Calculated properties

Q: What does HSE06 give for the (010) surface plane of Sr2NiGe2 [C2/m, #12] (4.3 Å thick film)?
A: The calculated band gap E_g is 0.00 eV.

Q: What does HSE06 give for the (001) surface plane of Ti4C2O [C2/m, #12] (9.2 Å thick film)?
A: The calculated band gap E_g is 0.00 eV.